Tb3CuSnSe7 (P63): calculated and measured properties

Density
- calculated, DFT-r2SCAN: 6.85 g/cm³
- calculated, r2SCAN+rVV10: 6.99 g/cm³
- expt.: 7.0319 g/cm³ (hexagonal, calculated from lattice parameters)